{"compound": "InGaZnO4 in a low-density amorphous state at 5.53 g/cm³", "system": "O atom (neighbours Zn at 2.05 Å (which has 4 O), In at 2.06 Å (5 O), In at 2.10 Å (4 O), Zn at 2.16 Å (5 O); 3.43 Å from the defect) at an O vacancy holding one H (charge 0; as H on metal; the missing O was bonded to 2 In and 1 Ga; nearest metals In at 1.9 Å, Ga at 2.0 Å, In at 2.2 Å, Zn at 3.9 Å and Zn at 3.9 Å)", "method": "r²SCAN", "remark": "a learned potential made the glass; this form is never the stable one in HSE06", "spin-up minus spin-down s-electron count in the atomic PAW sphere [electrons]": 0.005, "spin-up minus spin-down p occupancy of the atom's PAW sphere [electrons]": 0.057}